DFT results

| formula | space group | system | method | remark | result |
|---|---|---|---|---|---|
| alpha-quartz SiO2 | P3221 | C on O's site next to interstitial H, net spin 1 μB at charge 0 and 0 μB at charge -1 | HISS | such values missed their lab check | vertical emission energy if radiative (electron capture at charge 0) 1.78 eV; vertical photoionization energy (electron release from charge -1) 4.19 eV; vertical emission energy if radiative (hole capture at charge -1) 4.78 eV; vertical photoionization energy (hole release from charge 0) 7.19 eV |
| ZrSe₂/Ga₂Se₃ heterobilayer with polar α-In₂Se₃-type Ga₂Se₃ | - | 1×1 on 1×1 cells, the polar layer strained to fit, the polar layer's dipole towards ZrSe2, which lies on its fourfold side | optB86b-vdW | not checked against measurements; rough, as the gap is nearly or fully closed | interlayer binding energy 22.00 meV/Å²; interlayer spacing between the facing atomic planes 3.040 Å |
| InN | #186 | inversion domain boundary described by Holt's model, with (101̄0) boundary plane,, after sliding sideways from the ideal structure | r²SCAN | not checked against measurements | fault energy 2302 mJ/m² |
| clean (0001) facet of Ru | - | reaction Hf(NMe2)4 → C8H23HfN4* + H* (by C-H scission; Hf(NMe2)4 = tetrakis(dimethylamido)hafnium) at a full inhibitor layer of butanethiol (bound by BuSH → C4H9S* + ½ H2; 5.7 per nm²), less one molecule per cell,, 1.57 nm² cell, gas at 10 Pa | transition-state theory on rev-vdW-DF2//r²SCAN+rVV10 | not checked against measurements; an unconfirmed saddle; with estimated vibrations | Arrhenius activation energy of the reaction from the adsorbed state (250 °C) 2.24 eV; log10 of the rate constant of the reaction from the adsorbed state in s⁻¹ (250 °C) -13.0; log10 of the reaction probability per collision (250 °C) -27.4 |
| free pair of neutral iron and niobium atoms | - | lowest electronic state found, relative to the separate atoms | scalar-relativistic LDA | not checked against measurements | interaction energy (0.6 Å apart) 955.6 eV; interaction energy (0.7 Å apart) 519.9 eV; interaction energy (0.8 Å apart) 283.6 eV; interaction energy (0.9 Å apart) 158.6 eV; interaction energy (1 Å apart) 89.65 eV; interaction energy (1.1 Å apart) 49.71 eV |
| amorphous InGaZnO4 of low density (5.53 g/cm³) | - | O atom (bonded to 1 In, 2 Ga and 1 Zn; to 1 In and 2 Ga without the defect; 3.09 Å from the defect) at interstitial H (charge -1; as a hydroxyl; nearest metals Ga at 2.4 Å, In at 2.8 Å, In at 2.8 Å, Ga at 2.9 Å and Zn at 2.9 Å) | HSE06 on r²SCAN geometries | such values missed their lab check; a learned potential made the glass; it may ionize in a larger cell; metals trap two of the electrons, and in HSE06 such forms are almost never as stable as charge +1; includes a lasting rearrangement of the glass | quadrupole coupling C_Q of ¹⁷O -3.36 MHz |
| aqueous scission of the silicon–oxygen bond in Si(OH)₂F-OSi(OH)₃ (a molecular model for SiO₂) by H₃PO₄ in the presence of H₃O⁺ | - | 3 further explicit waters, etchant at 1 mol/L, its parts already together, associative path | r²SCAN-D4/SMD//B3LYP-D4 | this method missed its lab check | Gibbs energy of the product complex relative to the separated reactants (25 °C) 20.5 kJ/mol |
| diamond cubic Si | Fd-3m | Ga on Si's site next to N on Si's site, in its lowest form at each charge | HSE06 | - | lowest principal value of the elastic dipole (positive if it expands the crystal) (charge 0) -13.5 eV; middle principal value of the elastic dipole (positive if it expands the crystal) (charge 0) -13.5 eV; highest principal value of the elastic dipole (positive if it expands the crystal) (charge 0) -6.3 eV |